clean Ge(001)-2×1, neutral N atom on Ge's site, 1.28 nm² cell
functional: r²SCAN+rVV10
mean length of the N atom's bonds to the host (in the top atomic layer): 1.92 Å
mean length of the N atom's bonds to the host (in the second atomic layer): 2.08 Å
mean length of the N atom's bonds to the host (in the third atomic layer (under a dimer row)): 2.06 Å
mean length of the N atom's bonds to the host (in the fourth atomic layer (between the dimer rows)): 2.13 Å
mean length of the N atom's bonds to the host (in the fourth atomic layer (under a dimer row)): 2.08 Å
mean length of the N atom's bonds to the host (in the sixth atomic layer): 2.12 Å